Calculated properties

Crystal & Symmetry & System & Functional & Remark & Result \\
\hline
rocksalt MgO & - & B_Mg–Ti_Mg complex, charge +1, spin 1, about C1 symmetry, nucleus: O with 5 Mg at 2.09 to 2.13 Å and 1 Ti at 2.13 Å, 2.13 Å from the atom with the most spin & HSE06 & - & isotropic ¹⁷O hyperfine coupling a 0.62 MHz; axial ¹⁷O hyperfine coupling b (A∥ = a + 2b) -2.25 MHz; quadrupole coupling eQVzz/h of ¹⁷O 0.53 MHz; field-gradient asymmetry η 0.12; net spin on the atom (in its Voronoi cell) 0.036 electrons; net p spin on the atom (in its PAW sphere) 0.007 electrons \\
HfO2 & Pca21 & Y_Hf–V_O complex, charge +2, spin 1/2, on the O site with 3 Hf at a mean 2.10 Å, about C1 symmetry, nucleus: O with 3 Hf at 2.11 to 2.17 Å and 1 Y at 2.82 Å, 2.63 Å from the atom with the most spin & DD-PBE0 on HSE06 geometries & the electron may be partly the host's own & isotropic ¹⁷O hyperfine coupling a -7.73 MHz; axial ¹⁷O hyperfine coupling b (A∥ = a + 2b) -5.75 MHz; quadrupole coupling eQVzz/h of ¹⁷O -1.60 MHz; net spin on the atom (in its Voronoi cell) 0.032 electrons \\
ordered Hf0.5Zr0.5O2 & Pc & Al_Zr–Ti_Hf complex, polar orthorhombic phase, Hf and Zr in alternate (001) planes, charge -2, spin 1/2, about C1 symmetry, nucleus: O with 1 Ti at 2.11 Å, 2 Zr at 2.15 to 2.31 Å and 1 Hf at 2.18 Å, 2.11 Å from the atom with the most spin & r2SCAN on HSE06 geometries & in a test radical the isotropic part was over 25% off the all-electron value & isotropic ¹⁷O hyperfine coupling a 0.07 MHz; axial ¹⁷O hyperfine coupling b (A∥ = a + 2b) -1.79 MHz \\
α-Al2O3 & R-3c & Hf on Al's site next to La on Al's site, charge +2, spin 1/2, about C1 symmetry, nucleus: O with 3 Al at 1.87 to 1.94 Å, 1 O at 2.08 Å and 1 La at 2.21 Å, 2.08 Å from the atom with the most spin & r2SCAN on HSE06 geometries & in a test radical the isotropic part was over 25% off the all-electron value & isotropic ¹⁷O hyperfine coupling a -84.3 MHz; axial ¹⁷O hyperfine coupling b (A∥ = a + 2b) -59.7 MHz \\
wurtzite ZnO & P63mc & Ag_Zn–S_O complex, charge 0, spin 1/2, about C3v symmetry, nucleus: O with 4 Zn at 1.96 to 1.98 Å, 5.41 Å from the atom with the most spin, mean of 3 alike & r2SCAN on HSE06 geometries & in a test radical the isotropic part was over 25% off the all-electron value & isotropic ¹⁷O hyperfine coupling a -7.18 MHz; axial ¹⁷O hyperfine coupling b (A∥ = a + 2b) -3.04 MHz \\
α-quartz SiO2 & P3221 & Zr_Si–Cu_i complex, charge +2, spin 1/2, about C1 symmetry, nucleus: O with 2 Si at 1.68 Å and 1 Cu at 1.92 Å, 1.92 Å from the atom with the most spin & PBEsol on HSE06 geometries & - & isotropic ¹⁷O hyperfine coupling a -26.0 MHz; axial ¹⁷O hyperfine coupling b (A∥ = a + 2b) -11.2 MHz; quadrupole coupling eQVzz/h of ¹⁷O 5.36 MHz; net spin on the atom (in its Voronoi cell) 0.063 electrons \\
monoclinic ZrO2 & P21/c & point defect S_O, charge +1, spin 1/2, on the O site with 3 Zr at a mean 2.09 Å, about C1 symmetry, nucleus: O with 3 Zr at 2.07 to 2.17 Å, 3.03 Å from the atom with the most spin & PBEsol on HSE06 geometries & this charge is never the stable one & isotropic ¹⁷O hyperfine coupling a -4.47 MHz; axial ¹⁷O hyperfine coupling b (A∥ = a + 2b) -4.16 MHz; quadrupole coupling eQVzz/h of ¹⁷O 1.33 MHz; net spin on the atom (in its Voronoi cell) 0.030 electrons \\
alpha-quartz GeO2 & P3121 & Y on Ge's site, charge +2, spin 3/2, about C1 symmetry, nucleus: O with 1 Ge at 1.79 Å, with the most spin & HSE06 & a lower, rearranged state exists; a state with opposed spins is lower; the ground state is unsure & isotropic ¹⁷O hyperfine coupling a -14.2 MHz; axial ¹⁷O hyperfine coupling b (A∥ = a + 2b) -45.2 MHz; quadrupole coupling eQVzz/h of ¹⁷O -14.7 MHz; field-gradient asymmetry η 0.78; net spin on the atom (in its Voronoi cell) 0.999 electrons; net s spin on the atom (in its PAW sphere) 0.013 electrons \\